Simulation summary

Crystal & Symmetry & Case & Functional & Remark & Result \\
\hline
Mg$_3$BePo$_4$ & P-43m & - & DFT-r2SCAN & - & heat of formation -0.58 eV per atom \\
Al$_6$P$_2$As$_3$Sb & P3m1 & - & DFT-r2SCAN & - & lattice parameter along the a axis 4.014 Å; cell length c 19.86 Å \\
PtAuAg$_2$ (11-20) & R-3m & 4.2 Å slab & DFT-r2SCAN & doubtful & DOS near E$_F$ (about ±0.2 eV) 0.547 states/eV per atom \\
CuAg3Hg2Sn2S4Se4 & P1 & - & PET-OMAD-S (machine-learned potential) & - & heat of formation -0.23 eV per atom \\
In4SbTe3 & I4/mmm & Br substituting for Te (site 2 of 2), 1 in 12 & r²SCAN+D3(BJ)-ATM+SOC & - & DOS near E$_F$ (about ±0.4 eV) 0.348 states/eV per atom \\
MgScCu2Ga2 & P-3m1 & - & DFT-PBEsol & without LO-TO splitting & maximum zone-center phonon frequency (no LO-TO splitting) 303 cm^-1 \\
VCo$_3$ (0001) & R-3m & 19.9 Å slab & MEAM (force field) & - & specific surface energy 2.13 J/m2 \\
Y$_4$Rh$_3$Pd & P4/mmm & - & HISS & - & DOS near E$_F$ (about ±0.4 eV) 0.430 states/eV per atom \\
Be2Cl3I & Cm & - & r²SCAN+D3(BJ) & - & theoretical widest band gap in the vicinity of the Fermi level 5.936 eV; theoretical electronic gap between occupied and empty levels 5.936 eV \\
Sn$_4$PtS$_9$Se & Cm & $\mathrm{Pb_{Sn}}$ defect (site 4 of 4), 25% Pb substitution & HSE06+D3 & - & theoretical widest band gap in the vicinity of the Fermi level 1.299 eV; theoretical electronic gap between occupied and empty levels 1.299 eV \\
BiAs$_3$S$_6$ & P2$_1$/m & isolated sheet, number of layers: 1 & rVV10 & - & cleavage energy E$_{cl}$ 0.56 J/m2 \\
Ti$_2$Mn$_2$VFeAl$_2$ & P-4m2 & - & DFT-r2SCAN & doubtful & net magnetization 0.99 μB/atom \\
Mn & Fm-3m & Fe substituting for Mn, 1 in 27 & DFT-r2SCAN & - & DOS near E$_F$ (about ±0.4 eV) 1.347 states/eV per atom \\
BaIrP & Cmce & (001) surface, 11.5 Å film & DFT-PBEsol & - & DOS near E$_F$ (about ±0.2 eV) 0.939 states/eV per atom \\
V5S4 & I4/m & (101) surface, 11.8 Å film & DFT-r2SCAN & - & DOS near E$_F$ (about ±0.2 eV) 0.629 states/eV per atom \\
Ti$_4$AuC$_2$As (11-20) & P-6m2 & 6.2 Å slab & DFT-HSE06 & - & DOS near E$_F$ (about ±0.2 eV) 0.418 states/eV per atom \\
Pt$_3$Cu$_2$ & C2/m & - & PET-OMat-S (machine-learned potential) & - & atomic volume 14.3 Å³/atom \\
BiSbOS$_2$ & Cmc2$_1$ & - & DFT-PBEsol & - & heat of formation -0.64 eV per atom \\
Ta$_4$FeP & P4/mcc & $\mathrm{Fe_{Ta}}^{0}$ defect, 24-site supercell & DFT-r2SCAN & doubtful & DOS near E$_F$ (about ±0.4 eV) 0.721 states/eV per atom; spin polarization around the Fermi energy 0.48 %; net spin magnetisation per cell 1.196 μB; largest on-site spin moment 2.826 μB \\
ScAlGa$_2$Nb$_4$O$_{16}$ & P1 & - & DFT-r2SCAN & - & atomic volume 10.8 Å³/atom \\
Pd$_8$Si$_2$P (110) & C2/m & 11.6 Å slab & DFT-HSE06 & - & DOS near E$_F$ (about ±0.2 eV) 0.284 states/eV per atom \\
LiMnF$_4$ (010) & P2$_1$/c & 7.0 Å slab & DFT-PBEsol & - & theoretical electronic band gap 1.27 eV \\
molybdenum & Im-3m & $\mathrm{Ti_{Mo}}$ defect, substituted fraction x = 1/32 & TPSS & - & DOS near E$_F$ (about ±0.4 eV) 0.622 states/eV per atom \\
SrCuO$_4$ & P-1 & - & DFT-PBEsol & - & heat of formation -1.23 eV per atom \\